First-principles data

compound  case  method  remark  log10 of the backward rate constant in site⁻¹ s⁻¹ at 300 °C and unit coverages
the reaction SiH4* + F* → SiH3* + HF* on Si-terminated PtSi(011) (axes b < a < c) precovered with 5.1 F per nm²  1.58 nm² cell  harmonic transition-state theory on optB88-vdW//rev-vdW-DF2  the same calculation in rev-vdW-DF2 missed its lab check on clean surfaces' barriers; the barrier may be too high, as the path starts above the reactants' lowest state  0.0
reaction Ni(iPr-dad)2* → Ni(iPr-dad)* + iPr-dad* on Al-terminated Ni2Al3(10-11)  iPr-dad: 1,4-diisopropyl-1,4-diazabutadiene  harmonic transition-state theory on RPBE//rev-vdW-DF2  the surface itself rearranges; the path may rise further; only an estimate, as no saddle converged  -27.6